LaOS in Cmce, No. 64, S vacancy (V_{S}) | r2SCAN with HSE06 band edges | no. of unpaired e⁻ (charge 0): 0.00 | no. of unpaired e⁻ (charge -1): 1 | no. of unpaired e⁻ (charge -2): 0.00
Y3TaO7 in C2221, Fe on Ta's site | r2SCAN with HSE06 band edges (remark: further charges may be stable) | no. of unpaired e⁻ (charge +1): 4 | no. of unpaired e⁻ (charge 0): 3 | no. of unpaired e⁻ (charge -1): 4 | no. of unpaired e⁻ (charge -2): 5 | no. of unpaired e⁻ (charge -3): 4
MgAl2O4 spinel, Be at the Al position (Be_{Al}) | r2SCAN with HSE06 band edges | no. of unpaired e⁻ (charge +3): 0.00 | no. of unpaired e⁻ (charge +2): 1 | no. of unpaired e⁻ (charge +1): 0.00 | no. of unpaired e⁻ (charge 0): 1 | no. of unpaired e⁻ (charge -1): 0.00
FeAsS in P21/c, interstitial H | r2SCAN with HSE06 band edges | no. of unpaired e⁻ (charge +1): 0.00 | no. of unpaired e⁻ (charge 0): 1
CoSbS3 in Pnma, No. 62, Co on the Sb site (Co_{Sb}) | r2SCAN with HSE06 band edges | no. of unpaired e⁻ (charge 0): 0.00 | no. of unpaired e⁻ (charge -1): 1 | no. of unpaired e⁻ (charge -2): 2
Ag2SiO3 in P2_12_12_1, No. 19, C at the O position (C_{O}), 4a site at (0.2, 0.65, 0.71) | r2SCAN with HSE06 band edges | no. of unpaired e⁻ (charge +2): 0.00 | no. of unpaired e⁻ (charge +1): 1 | no. of unpaired e⁻ (charge 0): 2 | no. of unpaired e⁻ (charge -1): 1
YIn3S6 in P21/m, In on S's site, site 2e at 0.1 0.25 0.45 | r2SCAN with HSE06 band edges (remark: further charges may be stable; From another starting structure this defect rearranged the whole cell, so a lower form exists, its energies are upper limits, and its levels may be wrong) | no. of unpaired e⁻ (charge +3): 0.00 | no. of unpaired e⁻ (charge +2): 1 | no. of unpaired e⁻ (charge 0): 1 | no. of unpaired e⁻ (charge -1): 0.00
ZrSnS3 in Pnma, No. 62, Zr self-interstitial (Zr_{i}) | r2SCAN+rVV10 with HSE06 band edges (remark: further charges may be stable) | no. of unpaired e⁻ (charge +4): 0.00 | no. of unpaired e⁻ (charge +3): 1 | no. of unpaired e⁻ (charge +1): 1
BaCa5Te6 in C2/m, No. 12, Te self-interstitial (Te_{i}) | r2SCAN+rVV10 with HSE06 band edges | no. of unpaired e⁻ (charge +1): 1 | no. of unpaired e⁻ (charge 0): 0.00
C18H18Br2N2 in P2_1/c, No. 14, S at the N position (S_{N}) | r2SCAN+rVV10 with HSE06 band edges (remark: Its formation energy is below zero at every Fermi level, so either the crystal takes up this defect in bulk, or a competing phase that would limit it isn't listed) | no. of unpaired e⁻ (charge +1): 0.00 | no. of unpaired e⁻ (charge 0): 1 | no. of unpaired e⁻ (charge -1): 0.00
SrMg2S3 in P-3m1, No. 164, Mg on the Sr site (Mg_{Sr}) | r2SCAN with HSE06 band edges | no. of unpaired e⁻ (charge +2): 0.00 | no. of unpaired e⁻ (charge +1): 1 | no. of unpaired e⁻ (charge 0): 0.00
ordered Mg0.5Cd0.5Te in P-4m2, No. 115, Cd on the Te site (Cd_{Te}) | r2SCAN+rVV10 with HSE06 band edges (remark: further charges may be stable) | no. of unpaired e⁻ (charge +2): 0.00 | no. of unpaired e⁻ (charge 0): 0.00 | no. of unpaired e⁻ (charge -1): 1
I-Cu2WS4 in I-42m, interstitial W | r2SCAN+rVV10 with HSE06 band edges | no. of unpaired e⁻ (charge +2): 2 | no. of unpaired e⁻ (charge 0): 0.00 | no. of unpaired e⁻ (charge -1): 1
NaPrO2 in I4_1/amd, No. 141, C at the O position (C_{O}) | r2SCAN with HSE06 band edges (remark: further charges may be stable) | no. of unpaired e⁻ (charge +4): 0.00 | no. of unpaired e⁻ (charge 0): 2 | no. of unpaired e⁻ (charge -1): 1 | no. of unpaired e⁻ (charge -2): 0.00
Cu2MgO4 in I4_1/a, No. 88, O self-interstitial (O_{i}) | r2SCAN with HSE06 band edges | no. of unpaired e⁻ (charge +2): 0.00 | no. of unpaired e⁻ (charge +1): 1 | no. of unpaired e⁻ (charge 0): 0.00
Ta2Ni3S8 in Pbam, No. 55, Mo at the Ta position (Mo_{Ta}) | r2SCAN with HSE06 band edges (remark: further charges may be stable) | no. of unpaired e⁻ (charge +1): 0.00 | no. of unpaired e⁻ (charge 0): 1